Calculated properties

With r2SCAN, we obtain for Sc2NbN3 [I4/mmm] a magnetization M of 0.0 μB per atom.
Calculations on La2H4Se [P-3m1, no. 164] with r2SCAN yield a magnetization M of 0.0 μB per atom.
With HSE06, we obtain for Ca2Nb2O7 [P21] a magnetization M of 0.0 μB per atom.
With r2SCAN, we obtain for the indium ruthenium oxide InRu2O6 [P-3m1, no. 164] a magnetization M of 0.0 μB per atom.
With optB86b-vdW, we obtain for the lithium zirconium telluride LiZr3Te6 [P-31m, no. 162] a magnetization M of 0.0 μB per atom.
With r2SCAN+rVV10, we obtain for silver(I) selenate (Ag2SeO4) [Fddd, no. 70] a magnetization M of 0.0 μB per atom.
With r2SCAN, we obtain for Ag2Te4O11 [P-1, no. 2] a magnetization M of 0.0 μB per atom.